[optPBE-vdW] BiSbS2O6F2 in Pm, No. 6: average electron effective mass = 0.87 m0
[DFT (PBEsol)] Tl2SBr6 in Fm-3m, No. 225: average electron effective mass = 0.29 m0
[DFT (r2SCAN)] ordered Sn0.1Ge0.3Si0.6 in Imm2, No. 44 (remark: doubtful: the gap is so narrow that the bands may be inverted): average electron effective mass = 0.27 m0
[N12] GaNaFr2Cl5F in I4mm, No. 107: average electron effective mass = 0.50 m0